aqueous cleavage of the Si-Si bond of SiF3-SiH2PH2 (a cluster model of phosphorus-doped silicon) by F⁻, explicit solvation by 3 further H2O, 1 mol dm⁻³ etchant, by an associative mechanism by ωB97M-V/C-PCM//B3LYP-D4 (remark: this method missed its lab check) -> Gibbs free energy of activation ΔG‡ at 25 °C for the greatest climb from the reactants or any previously reached minimum 67.3 kJ mol⁻¹, decadic logarithm of the Eyring–Polanyi rate per bond in s⁻¹ at 25 °C with etchant at 1 mol dm⁻³ 1.0
Ta-O bond breaking by H2O, with assistance from NH$_{3}$, in the water-solvated TaO(OH)$_{2}$-OTaO(OH)$_{2}$ cluster model of Ta$_{2}$O$_{5}$, hydrolysis reaction, 3 additional explicit waters, etchant concentration 1 mol/L by ωB97M-V/SMD//B3LYP-D4 (remark: this method missed its lab check; rough, as its top isn't a saddle; the metal has fewer neighbors than in many solids, so may react far more easily than its film; the metal may hold too few waters; ωB97M-V's barriers on metals are below measured ones; forms with a further bridge, which can be much lower, were left out) -> Gibbs free energy of activation ΔG‡ at 25 °C for the greatest climb from the reactants or any previously reached minimum 66.2 kJ mol⁻¹, decadic logarithm of the Eyring–Polanyi rate per bond in s⁻¹ at 25 °C with etchant at 1 mol dm⁻³ 1.2